Simulation summary

Nb4SiTe4 in No. 55, wavelength: 633, thickness: 10 by r2SCAN => reflectance at 633 nm 37 %, plasmonic quality factor −ε1/ε2 at 633 nm 0.00, lightness L* 69, a* -3, CIE 1976 colour parameter b* 0.00, chroma C* 3
HfZrBr4Cl2 in C2/m, wavelength: 633, thickness: 10 by r2SCAN+rVV10 => reflectance at 633 nm 36 %, plasmonic quality factor −ε1/ε2 at 633 nm 0.00, lightness L* 54, a* 20, CIE 1976 colour parameter b* 28, chroma C* 35
UBe16C9 (uranium beryllium carbide) in No. 166, wavelength: 633, thickness: 10 by r2SCAN => reflectance at 633 nm 26 %, plasmonic quality factor −ε1/ε2 at 633 nm 0.00, lightness L* 60, a* 1, CIE 1976 colour parameter b* -3, chroma C* 3
RbAu (rubidium auride) in No. 63, wavelength: 633, thickness: 10 by PBEsol => reflectance at 633 nm 30 %, plasmonic quality factor −ε1/ε2 at 633 nm 0.00, lightness L* 63, a* -1, CIE 1976 colour parameter b* -2, chroma C* 2
WCrP2 in P63/mmc, wavelength: 633, thickness: 10 by PBEsol => reflectance at 633 nm 46 %, plasmonic quality factor −ε1/ε2 at 633 nm 0.00, lightness L* 73, a* -1, CIE 1976 colour parameter b* 6, chroma C* 6